Calculated properties

crystal, symmetry, case, theory, volume [Å³ per atom]
CoRhRuTa, Pmmm, uniaxial strain ε = -3% along [010], PET-OMat-S (machine-learned potential), 13.8
Pb2HfTiO6, Pmm2, -, SevenNet-0 (machine-learned potential), 14.0